Calculated properties

DFT-HSE06 predicts that the Zr<sub>4</sub>N (110) surface (No. 64) (8.4 Å thick film) (remark: doubtful: it includes the strain energy of another functional's geometry) has a surface energy of 2.42 J/m2.